According to r2SCAN+rVV10, a Cl atom (bonded to Ti of the surface) of the adsorbed product of the step HfCl4 → HfCl3* + Cl* on bare r-TiO2(110) (rutile phase) (surface concentration Γ = 0.87 nm⁻²) (remark: the product may have lower forms) has an adsorbate–surface Cl–Ti bond length of 2.21 Å and a vertical distance above the highest heavy atom of the adsorbate-free surface of 1.3 Å.